First-principles data

[GGA-PBE] BeCdNCl in P3m1, at p = 5 GPa: V/N = 16 Å³ per atom
[GGA-PBEsol] TaNbIn2Se4 in P-6m2, at p = 1.5 GPa: calculated band gap E_g = 0.0 eV